compound  case  theory  remark  result
polar orthorhombic (Pca21) ZrO2 with Gd on 6.25% of the cation sites and compensating vacancies on 1.56% of the O sites  (001) layer under equibiaxial strain of -3%, one Zr30Gd2O63 special quasi-random cell, domain-wall-free polarization reversal through the tetragonal phase  HSE06 on r²SCAN+rVV10 geometries  not checked against measurements  switching barrier Eb 30.3 meV per formula unit
polar orthorhombic (Pca21) Hf0.5Zr0.5O2 with Ca on 3.12% of the cation sites and compensating vacancies on 1.56% of the O sites  (111) layer under equibiaxial strain of -1%, one Zr16Hf15CaO63 special quasi-random cell, domain-wall-free polarization reversal through the tetragonal phase  DFT-PBEsol  not checked against measurements  switching barrier Eb 52.4 meV per formula unit; energy difference between the reversed and initial states at fixed dopant positions 19.3 meV per formula unit; spontaneous polarization Ps (half the switched charge along c) 51.3 μC cm⁻²
wurtzite GaN with Sc on 25% of the cation sites  (0001) film at +1% biaxial strain, one quasi-random Ga36Sc12N48 cell, uniform polarization reversal through the layered hexagonal structure  HSE06 on r²SCAN+rVV10 geometries  not checked against measurements  switching barrier Eb 340.4 meV per formula unit
polar orthorhombic (Pca21) Hf0.5Zr0.5O2 with Yb on 6.25% of the cation sites and compensating vacancies on 1.56% of the O sites  stress-free, single Hf15Zr15Yb2O63 special quasirandom structure, lowest-barrier path found without constraints for polarization reversal in 32 formula units  DFT-PBEsol  not checked against measurements  switching barrier Eb 38.5 meV per formula unit
polar orthorhombic (Pca21) ZrO2 with Sc on 12.5% of the cation sites and Nb on 12.5% of the cation sites  stress-free, one quasi-random Zr24Sc4Nb4O64 cell, lowest unconstrained path found for polarization reversal in 32 formula units  DFT-r2SCAN  not checked against measurements  switching barrier Eb 31.2 meV per formula unit
wurtzite Al0.67Sc0.33N with La on 16.7% of the cation sites  (0001) film at -2% biaxial strain, one quasi-random Al24Sc16La8N48 cell, uniform polarization reversal through the layered hexagonal structure  DFT-r2SCAN  not checked against measurements  switching barrier Eb 338.4 meV per formula unit; energy difference between the reversed and initial states at fixed dopant positions 0.1 meV per formula unit; spontaneous polarization Ps (half the switched charge along c) 106.7 μC cm⁻²
Ce-doped polar orthorhombic ZrO2 (Pca2₁) with Ce on 6.25% of cation sites  (111) layer under equibiaxial strain of -2%, one Zr30Ce2O64 special quasi-random cell, domain-wall-free polarization reversal through the tetragonal phase  DFT (LDA)  not checked against measurements  switching barrier Eb 29.3 meV per formula unit; energy difference between the reversed and initial states at fixed dopant positions 7.8 meV per formula unit; spontaneous polarization Ps (half the switched charge along c) 56.9 μC cm⁻²
polar orthorhombic (Pca21) HfO2 with Te on 6.25% of the cation sites  stress-free, one quasi-random Hf30Te2O64 cell, uniform polarization reversal with the polar and spacer layers swapping roles  r²SCAN+rVV10  not checked against measurements  switching barrier Eb 88.4 meV per formula unit; energy difference between the reversed and initial states at fixed dopant positions 0.0 meV per formula unit; spontaneous polarization Ps (half the switched charge along c) 49.5 μC cm⁻²
HfO2 in space group Pca2₁ (No. 29)  (111) film, biaxial strain ε = -2%, uniform switching, spacer layer becoming polar and polar layer becoming spacer  r²SCAN+rVV10  not checked against measurements  switching barrier Eb 69.9 meV per formula unit; spontaneous polarization Ps (half the switched charge along c) 57.9 μC cm⁻²; spontaneous polarization in the film thickness direction 34.6 μC cm⁻²
wurtzite AlN with In on 41.7% of the cation sites  stress-free, one quasi-random Al28In20N48 cell, lowest unconstrained path found for polarization reversal in 48 formula units  HSE06 on r²SCAN+rVV10 geometries  not checked against measurements  switching barrier Eb 86.8 meV per formula unit
polar orthorhombic (Pca21) ZrO2 with Ba on 3.12% of the cation sites and compensating vacancies on 1.56% of the O sites  (111) film at +1% biaxial strain, one quasi-random Zr31BaO63 cell, lowest unconstrained path found for polarization reversal in 32 formula units  HSE06 on r²SCAN+rVV10 geometries  not checked against measurements  switching barrier Eb 40.0 meV per formula unit
polar orthorhombic (Pca21) ZrO2 with C on 6.25% of the cation sites  stress-free, one quasi-random Zr30C2O64 cell, lowest unconstrained path found for polarization reversal in 32 formula units  HSE06 on r²SCAN+rVV10 geometries  not checked against measurements  switching barrier Eb 39.7 meV per formula unit
wz-GaN with Si and compensating vacancies on 12.5% and 4.17% of the cation lattice sites, respectively  stress-free, single Ga40Si6N48 special quasirandom structure, lowest-barrier path found without constraints for polarization reversal in 48 formula units  DFT-PBEsol  not checked against measurements  switching barrier Eb 93.8 meV per formula unit
polar orthorhombic (Pca21) HfO2 with Sr on 3.12% of the cation sites and compensating vacancies on 1.56% of the O sites  σ = 0, Hf31SrO63 SQS (one configuration), homogeneous P reversal through Pbcm, O anions traversing the metal planes  DFT-PBEsol  not checked against measurements  switching barrier Eb 163.8 meV per formula unit; energy difference between the reversed and initial states at fixed dopant positions -0.1 meV per formula unit; spontaneous polarization Ps (half the switched charge along c) 65.7 μC cm⁻²
wurtzite ZnO with uncompensated vacancies on 4.17% of the O sites  stress-free, Zn48O46 cell, lowest unconstrained path found for polarization reversal in 48 formula units  HSE06 on r²SCAN+rVV10 geometries  not checked against measurements  switching barrier Eb 52.5 meV per formula unit
polar orthorhombic (Pca21) HfO2 with Sc on 6.25% of the cation sites and compensating vacancies on 1.56% of the O sites  stress-free, one quasi-random Hf30Sc2O63 cell, uniform polarization reversal with oxygen crossing the cation planes, through Pbcm  DFT-r2SCAN  not checked against measurements  switching barrier Eb 177.5 meV per formula unit; energy difference between the reversed and initial states at fixed dopant positions 1.8 meV per formula unit; spontaneous polarization Ps (half the switched charge along c) 68.5 μC cm⁻²
polar orthorhombic (Pca21) HfO2 with Sr on 3.12% of the cation sites and compensating vacancies on 1.56% of the O sites  (001) layer, -3% biaxial strain, one quasi-random Hf31SrO63 structure, lowest polarization-inversion path found with no constraint on the path, 32 formula units  DFT (LDA)  not checked against measurements; the path passes a structure below both polar states  switching barrier Eb 32.2 meV per formula unit
wurtzite Al0.67Sc0.33N alloyed with La at 8.33% of the cation sites  (0001) layer, +3% biaxial strain, one quasi-random Al28Sc16La4N48 structure, lowest polarization-inversion path found with no constraint on the path, 48 formula units  DFT-r2SCAN  not checked against measurements  switching barrier Eb 39.0 meV per formula unit
wurtzite GaN alloyed with Lu at 8.33% of the cation sites  (0001) film with εxx = εyy = +3% in the film plane, one Ga44Lu4N48 SQS supercell, all dipoles reversed together via the layered hexagonal structure  DFT-PBEsol  not checked against measurements  switching barrier Eb 354.2 meV per formula unit; energy difference between the reversed and initial states at fixed dopant positions 0.1 meV per formula unit; spontaneous polarization Ps (half the switched charge along c) 116.7 μC cm⁻²
polar orthorhombic (Pca21) Hf0.5Zr0.5O2 with Ga on 6.25% of the cation sites and compensating vacancies on 1.56% of the O sites  (111) epitaxial film, biaxial strain of 0%, alloy modelled by one Hf15Zr15Ga2O63 SQS, spatially uniform switching where the spacer layers turn polar and the polar layers turn into spacers  DFT (LDA)  not checked against measurements  switching barrier Eb 43.3 meV per formula unit; energy difference between the reversed and initial states at fixed dopant positions 23.7 meV per formula unit; spontaneous polarization Ps (half the switched charge along c) 48.1 μC cm⁻²
Hf0.5Zr0.5O2 (polar orthorhombic, Pca2_1) with Ca on 3.12% of cation sites and O-site vacancies of which 1.56% of O sites are compensating and 1.56% uncompensated  all stresses relaxed to zero, one SQS model Zr16Hf15CaO62, homogeneous (not domain-wall) switching with polar and spacer layers swapped  DFT-PBEsol  not checked against measurements  switching barrier Eb 51.2 meV per formula unit; energy difference between the reversed and initial states at fixed dopant positions 22.7 meV per formula unit; spontaneous polarization Ps (half the switched charge along c) 49.2 μC cm⁻²
GaN (wurtzite), Mg content 4.17% and Ti content 4.17% of cation sites  stress-free, single Ga44Mg2Ti2N48 special quasirandom structure, lowest-barrier path found without constraints for polarization reversal in 48 formula units  DFT-PBEsol  not checked against measurements  switching barrier Eb 105.4 meV per formula unit
wurtzite Al0.75Sc0.25N alloyed with La at 16.7% of the cation sites  stress-free, single Al28Sc12La8N48 special quasirandom structure, collective polarization reversal through the hexagonal-BN-like intermediate  DFT-PBEsol  not checked against measurements  switching barrier Eb 140.4 meV per formula unit; energy difference between the reversed and initial states at fixed dopant positions -6.5 meV per formula unit; spontaneous polarization Ps (half the switched charge along c) 102.6 μC cm⁻²
polar orthorhombic (Pca21) HfO2 with Sm on 12.5% of the cation sites and compensating vacancies on 3.12% of the O sites  all stresses relaxed to zero, one SQS model Hf28Sm4O62, homogeneous (not domain-wall) switching with polar and spacer layers swapped  r²SCAN+rVV10  not checked against measurements  switching barrier Eb 51.2 meV per formula unit; energy difference between the reversed and initial states at fixed dopant positions 47.6 meV per formula unit; spontaneous polarization Ps (half the switched charge along c) 42.2 μC cm⁻²